First-principles data

| compound | case | method | remark | result |
|---|---|---|---|---|
| reaction Ti(N(CH3)2)3(Cp)* → Ti(N(CH3)2)2(Cp)* + N(CH3)2* on Si-terminated C54-TiSi2(111) precovered with 2.8 (Cp) per nm² | 1.82 nm² cell | RPBE//rev-vdW-DF2 | - | saddle-point energy with respect to the gaseous reactant 2.67 eV |
| the reaction HI* → H* + I* on Ir(111) precovered with 7.8 CO per nm² | 1.03 nm² cell | RPBE//rev-vdW-DF2 | the layer rearranges into a higher form than its reference, and a lower one may exist; any barrier to entering the layer is left out; the saddle is mainly another motion than the bond's breaking | saddle-point energy with respect to the gaseous reactant 0.86 eV |
| H elimination from adsorbed Si3H8 to adsorbed SiH3SiHSiH3 on Si-terminated PtSi(011) (lattice axes b < a < c) carrying 5.1 F/nm² | 1.58 nm² cell | r²SCAN+rVV10//rev-vdW-DF2 | the same calculation in rev-vdW-DF2 missed its lab check on clean surfaces' barriers; any barrier to entering the layer is left out | saddle-point energy with respect to the gaseous reactant -0.22 eV |
| O2* dissociation to 2 O* on PF3/Rh(111) at a coverage of 3.0 PF3/nm² | 1.01 nm² cell | optB88-vdW//rev-vdW-DF2 | the same calculation in rev-vdW-DF2 missed its lab check on clean surfaces' barriers; any barrier to entering the layer is left out | saddle-point energy with respect to the gaseous reactant -1.66 eV |
| *(CH3)2NNH2 → *CH3N(CH2)NH2 + *H on Ru(0001) predosed with oxygen to 9.8 atoms nm⁻² | 1.02 nm² cell | rev-vdW-DF2 | this method missed its lab check on clean surfaces' barriers; any barrier to entering the layer is left out | saddle-point energy with respect to the gaseous reactant -0.89 eV |
| dissociation of adsorbed SiH3N(CH3)2 into adsorbed SiH2N(CH3)2 and H on Ni/Si-terminated NiSi(111) with 7.8 preadsorbed Ni atoms per nm² | 1.16 nm² cell | r²SCAN+rVV10//rev-vdW-DF2 | the same calculation in rev-vdW-DF2 missed its lab check on clean surfaces' barriers | saddle-point energy with respect to the gaseous reactant -2.80 eV |
| SiCl4* → SiCl3* + Cl* over Si-terminated CoSi2(111) in the presence of 3.6 CO per nm² | 1.12 nm² cell | RPBE//rev-vdW-DF2 | - | saddle-point energy with respect to the gaseous reactant 2.03 eV; transition-state energy relative to that on the clean surface, both referenced to the gas phase 0.41 eV |
| the reaction N2H4* → NH2NH* + H* on Mo(321) precovered with 3.0 (CH3)3CN per nm² | 1.67 nm² cell | optB88-vdW//rev-vdW-DF2 | the same calculation in rev-vdW-DF2 missed its lab check on clean surfaces' barriers; the layer has a lower arrangement that the search missed; the search may have missed a lower arrangement of the layer; any barrier to entering the layer is left out | saddle-point energy with respect to the gaseous reactant -1.01 eV |
| the reaction SiH3Cl* → SiH3* + Cl* on Si-terminated tetragonal MoSi2(112) precovered with 16.9 F per nm² | 1.24 nm² cell | RPBE//rev-vdW-DF2 | the layer has a lower arrangement that the search missed; the surface itself rearranges; may include a further rebuilding of the surface | saddle-point energy with respect to the gaseous reactant 3.93 eV; transition-state energy relative to that on the clean surface, both referenced to the gas phase 3.27 eV |
| reaction Cu(P(CH3)3)(Cp)* → Cu(cyclo[CCHCHCHCH])(P(CH3)3)* + H* on Al-terminated θ-CuAl2(001) precovered with 6.0 C2H5 per nm² | 1.83 nm² cell | rev-vdW-DF2 | this method missed its lab check on clean surfaces' barriers; the barrier may be too high, as the path starts above the reactants' lowest state; the surface itself rearranges; the layer rearranges into a higher form than its reference, and a lower one may exist; the search may have missed a lower arrangement of the layer | saddle-point energy with respect to the gaseous reactant 2.41 eV |
| reaction AlH3(N(CH3)3)* → AlH3* + N(CH3)3* on Al-terminated Al3Ti(110) precovered with 15.0 F per nm² | 1.4 nm² cell | r²SCAN+rVV10//rev-vdW-DF2 | the same calculation in rev-vdW-DF2 missed its lab check on clean surfaces' barriers; the surface itself rearranges; counts from the reactant's rearranged layer; may include a further rebuilding of the surface | saddle-point energy with respect to the gaseous reactant 0.74 eV |
| reaction Ni(iPr-amd)2* → Ni(iPr-amd)* + iPr-amd* on Al/Ni-terminated NiAl(110) precovered with 8.5 H per nm² | 1.64 nm² cell, iPr-amd: N,N'-diisopropylacetamidinate | RPBE//rev-vdW-DF2 | the barrier may be far too high, as the path may not begin at the reactant's lowest pose; the surface itself rearranges; any barrier to entering the layer is left out; DFT didn't follow the whole path | saddle-point energy with respect to the gaseous reactant 2.01 eV |
| Br loss from TaBr5* to give TaBr4* and Br* on the Al-terminated (110) facet of Al3Ta already carrying 17.2 H adatoms per nm² | 1.4 nm² cell | optB88-vdW//rev-vdW-DF2 | the same calculation in rev-vdW-DF2 missed its lab check on clean surfaces' barriers; the saddle has no imaginary mode on a rigid slab; the surface itself rearranges; the layer rearranges into a higher form than its reference, and a lower one may exist; the search may have missed a lower arrangement of the layer; may include a further rebuilding of the surface; any barrier to entering the layer is left out; the saddle is mainly another motion than the bond's breaking | saddle-point energy with respect to the gaseous reactant -1.19 eV |
| dissociation of adsorbed AlI3 into adsorbed AlI2 and I on Al/Ir-terminated IrAl(110) with 3.9 preadsorbed Al atoms per nm² | 1.02 nm² cell | RPBE//rev-vdW-DF2 | - | saddle-point energy with respect to the gaseous reactant -1.80 eV; transition-state energy relative to that on the clean surface, both referenced to the gas phase 0.11 eV |
| SiH3N(CH3)2* → SiH2N(CH3)2* + H* on Cl-precovered, Si-terminated tetragonal WSi2(112) (8.0 Cl/nm²) | 1.24 nm² cell | r²SCAN+rVV10//rev-vdW-DF2 | the same calculation in rev-vdW-DF2 missed its lab check on clean surfaces' barriers; the layer has a lower arrangement that the search missed; the surface itself rearranges; may include a further rebuilding of the surface | saddle-point energy with respect to the gaseous reactant 1.16 eV |
| H loss from SiH2I2* to give SiHI2* and H* on the Si-terminated (110) facet of Mo3Si already carrying 17.0 O adatoms per nm² | 1.35 nm² cell | rev-vdW-DF2 | this method missed its lab check on clean surfaces' barriers; the layer has a lower arrangement that the search missed; the barrier may be too high, as the path starts above the reactants' lowest state; the saddle has no imaginary mode on a rigid slab; the surface itself rearranges; counts from the reactant's rearranged layer; the top may be too high, as its layer is in a higher form than the reactant's; the search may have missed a lower arrangement of the layer; may include a further rebuilding of the surface; any barrier to entering the layer is left out; the saddle is mainly another motion than the bond's breaking | saddle-point energy with respect to the gaseous reactant 0.06 eV |